{"compound": "pristine Mo(110)", "system": "C atom (in C2H5Zn; bonded to 2 H, C and Zn) of the adsorbed product of the step ZnEt2 → ZnEt* + Et*, θ = 0.89 nm⁻²", "method": "r2SCAN ΔSCF on r2SCAN+rVV10 geometries", "remark": "its lab check passed, but had no case like this; the product may have lower forms; a charge-transfer final state, so the main line may lie higher", "Fermi-referenced C 1s XPS binding energy calibrated to a single measured peak [eV]": 283.15}
{"compound": "Ru(0001), with a quarter layer of O in hcp hollows (2×2)", "system": "C atom (bonded to 2 H, C and Ru; one of 2 alike) of intact adsorbed tricarbonyl(2,3-dimethylbutadiene)ruthenium, coverage 0.99 per nm²", "method": "PBEsol ΔSCF on r2SCAN+rVV10 geometries", "remark": "its lab check passed, but had no case like this; at best metastable, as a reacted form is lower", "Fermi-referenced C 1s XPS binding energy calibrated to a single measured peak [eV]": 283.83}
{"compound": "clean (001) face of TiSi2 in the C54 structure", "system": "C atom (bonded to 2 C and F, and to Si of the surface) of intact adsorbed hexafluorobutadiene, θ = 0.64 nm⁻²", "method": "RPBE ΔSCF on r2SCAN+rVV10 geometries", "remark": "its lab check passed, but had no case like this; the thin slab distorts; the surface is metastable, as it has a lower form; at best metastable, as a reacted form is lower", "Fermi-referenced C 1s XPS binding energy calibrated to a single measured peak [eV]": 285.95}
{"compound": "pristine Cu(111)", "system": "C atom (bonded to 2 H and 2 C; one of 2 alike) of intact adsorbed tricarbonyl(1,3-cyclohexadiene)ruthenium, θ = 1.14 nm⁻²", "method": "r2SCAN ΔSCF on r2SCAN+rVV10 geometries", "remark": "its lab check passed, but had no case like this; at best metastable, as a reacted form is lower; the hole is probably overscreened in this small cell; a charge-transfer final state, so the main line may lie higher", "Fermi-referenced C 1s XPS binding energy calibrated to a single measured peak [eV]": 285.31}
{"compound": "clean Si-Co-Si trilayer-terminated CoSi2(111)", "system": "C atom (bonded to 3 H and C) of intact adsorbed BuSH, θ = 0.91 nm⁻²", "method": "PBEsol ΔSCF on r2SCAN+rVV10 geometries", "remark": "its lab check passed, but had no case like this; the hole is probably overscreened in this small cell", "Fermi-referenced C 1s XPS binding energy calibrated to a single measured peak [eV]": 284.85}
{"compound": "(101) face of alpha-cristobalite SiO2 carrying 4.9 hydroxyls per square nanometre as single silanols", "system": "C atom (in C4H12NOSi; bonded to 3 H and O) of the adsorbed product of the step O-SiMe2(NMe2)* + N2O → O-SiMe(NMe2)(OMe)* + N2 (earlier: SiMe2(NMe2)2 binds at O-H and loses NMe2 as HNMe2), θ = 0.61 nm⁻²", "method": "r2SCAN ΔSCF on r2SCAN+rVV10 geometries", "remark": "its lab check passed, but had no case like this; the product may have lower forms", "BE(C 1s) relative to E_vac of the surface prior to adsorption (single-line experimental calibration) [eV]": 292.37}
{"compound": "bare RuAl (110) substrate", "system": "C atom (bonded to 3 H and N; one of 3 alike) of intact adsorbed NMe3, θ = 1.00 nm⁻²", "method": "r2SCAN ΔSCF on r2SCAN+rVV10 geometries", "remark": "its lab check passed, but had no case like this", "Fermi-referenced C 1s XPS binding energy calibrated to a single measured peak [eV]": 285.75}
{"compound": "bare (-111) surface of monoclinic ZrO2", "system": "C atom (in C2H6N; bonded to 3 H and N; 1.5 Å above the adsorbate-free surface's top heavy atom) of the adsorbed product of the step SiMe3(NMe2) → SiMe3* + NMe2*, θ = 0.75 nm⁻²", "method": "HSE06 ΔSCF on r2SCAN+rVV10 geometries", "remark": "its lab check passed, but had no case like this; the product may have lower forms", "BE(C 1s) relative to E_vac of the surface prior to adsorption (single-line experimental calibration) [eV]": 289.97}